Computed values

CoAg<sub>3</sub>Zn<sub>4</sub> (P4/mmm, No. 123) by r2SCAN meta-GGA -> field gradient Vzz (Co) 4.22 ×10²¹ V/m², field gradient's asymmetry (Co) 0.00, quadrupole coupling size (Co) 42.9 MHz, highest NQR line (Co) 9.19 MHz